Computed values

Al2Nb2Ti3C3 (space group R3m), neutral V_C (site 2 of 3), 40-atom supercell, elemental reference states | PET-MAD-S 1.6 (machine-learned potential) | energy of formation: 2.4 eV
WTaSe3Te (space group Imm2), neutral Te_Se (site 2 of 3), 24-atom supercell, elemental reference states | rVV10 | energy of formation: 0.7 eV
AlHf2N MAX phase (space group P6_3/mmc), neutral H_i, 32-atom supercell, elemental reference states | HSE06 (remark: doubtful: it includes the strain energy of another functional's geometry) | energy of formation: 0.0 eV
NbPt7 (space group C2/m), neutral Nb-on-Pt antisite (next to 12 Pt), 32-atom cell, Pt-rich | optB88-vdW (remark: doubtful: it includes the strain energy of another functional's geometry) | energy of formation: 0.7 eV
Ni2Pd2TiZrHfAs4 (space group Pm), neutral V_Hf, 44-atom supercell, elemental reference states | PET-MAD-S 1.6 (machine-learned potential) | energy of formation: 2.7 eV
Sc4YMgSe8 (space group R3m), neutral Mg_Se (next to 1 Mg and 3 Sc), 28-atom supercell, elemental reference states | PBEsol | energy of formation: 3.9 eV
AlGaCu2Pd2Zr2 (space group P-4m2), neutral Pd_Cu, 32-atom supercell, elemental reference states | optPBE-vdW (remark: doubtful: it includes the strain energy of another functional's geometry) | energy of formation: -0.6 eV
Sn3GaCu4Sr2 (space group P-4m2), neutral V_Sn (5-fold site), 30-atom supercell, elemental reference states | r2SCAN (remark: doubtful) | energy of formation: 2.0 eV
Sc2SbBi (space group R-3m), neutral Bi_Sb, 28-atom supercell, elemental reference states | WC (remark: doubtful: it includes the strain energy of another functional's geometry) | energy of formation: 0.5 eV
Al5GaP6 (space group P31m), neutral V_P (site 1 of 3), 36-atom supercell, elemental reference states | SCAN (remark: doubtful: it includes the strain energy of another functional's geometry) | energy of formation: 4.3 eV
Ga8As5Sb3 (space group P-4), neutral Sb_As (site 1 of 4), 32-atom supercell, elemental reference states | PBEsol | energy of formation: 0.5 eV
SnGa2Co2 (space group P-3m1), neutral V_Ga, 30-atom supercell, elemental reference states | PBEsol | energy of formation: 2.3 eV
Sc2BiSe (space group R3m), neutral Se vacancy, 28-atom cell, from the pure elements | LAK (remark: doubtful: it includes the strain energy of another functional's geometry) | energy of formation: 4.3 eV
RhSrNaF6 (space group P312), neutral V_F, 27-atom supercell, elemental reference states | HSE06 | energy of formation: 4.2 eV
VNb4TaC3 (space group P1), neutral v_C (next to 4 Nb and 2 Ta), 36-atom supercell, elemental reference states | HSE06 (remark: doubtful: it includes the strain energy of another functional's geometry) | energy of formation: 3.3 eV
MoReV2S8 (space group Pmm2), neutral Mo_V (site 1 of 2), 24-atom supercell, elemental reference states | r2SCAN+rVV10 | energy of formation: 0.0 eV